Simulation summary

r²SCAN gives a (100)-oriented SrCa3Ti8F40 surface (space group Cm, #8) a surface energy of 0.18 J/m2. r²SCAN predicts that the (101) surface of Ag2MgSiTe4 (space group I-4) has a surface energy of 0.30 J/m2. r²SCAN gives a (11-21)-oriented Sc3CuAl3Ge2 surface (space group P-62m, #189) a surface energy of 1.28 J/m2. r²SCAN predicts that a (011)-oriented Gd5Y3O12 surface (space group I212121, #24) has a surface energy of 1.27 J/m2. r²SCAN gives the (140) surface of CdHfO3 (cadmium hafnate) (space group Pnma, #62) a surface energy of 1.39 J/m2. r²SCAN gives the (10-1) surface of Zr5Ti7O24 (space group Pc) a surface energy of 1.20 J/m2. r²SCAN predicts that a (01-15)-oriented Sc8Ti9SnB36 surface (space group R-3m, #166) has a surface energy of 2.96 J/m2. r²SCAN gives a (111)-oriented YPd2Ge surface (space group Pnma, #62) a surface energy of 1.39 J/m2. r²SCAN predicts that the (110) surface of Mn3Co4Ge (space group I4/mmm) has a surface energy of 2.16 J/m2. r²SCAN predicts that the (11-22) surface of Mo2Ni3Si (space group P63/mmc) has a surface energy of 2.86 J/m2. r2SCAN+rVV10 predicts that a (100)-oriented CuGeAsTe surface (space group Pca21, #29) has a surface energy of 0.54 J/m2. r²SCAN gives a (012)-oriented Ni4Ge3Si surface (space group P21/m, #11) (NSP calculation) a surface energy of 1.39 J/m2. r²SCAN gives the (102) surface of SrBe2P2 (space group I4/mmm) a surface energy of 0.64 J/m2. r2SCAN+rVV10 gives the (102) surface of ZrF4 (zirconium tetrafluoride) (space group I4/mmm, #139) a surface energy of 0.41 J/m2. r²SCAN gives a (111)-oriented HfRh2Au surface (space group P4/mmm, #123) a surface energy of 2.06 J/m2. r2SCAN+rVV10 predicts that the (110) surface of Zn3BeTe4 (space group P-43m) has a surface energy of 0.46 J/m2. r²SCAN gives a (100)-oriented In2TeSe4 surface (space group I4/m, #87) a surface energy of 0.23 J/m2. r2SCAN+rVV10 gives a (0001)-oriented HoHCl2 surface (space group P63/mmc, #194) a surface energy of 0.11 J/m2. r²SCAN gives a (150)-oriented Cu3Sn surface (space group Cmcm, #63) a surface energy of 1.02 J/m2. r2SCAN+U+rVV10 predicts that the (11-1) surface of NiWO4 (nickel tungstate) (space group P2/c, #13) has a surface energy of 1.14 J/m2. r²SCAN gives a (110)-oriented Fe5Co4 surface (space group I4/mmm, #139) a surface energy of 2.68 J/m2. r²SCAN predicts that a (01-15)-oriented Li2AgIn2 surface (space group R-3m, #166) has a surface energy of 0.58 J/m2. r2SCAN+rVV10 predicts that a (40-1)-oriented VSCl surface (space group C2/m, #12) has a surface energy of 0.29 J/m2. r²SCAN predicts that a (001)-oriented Ag2MgSiSe3S surface (space group Cm, #8) (same facet, different termination) (remark: may be polar) has a surface energy of 1.02 J/m2.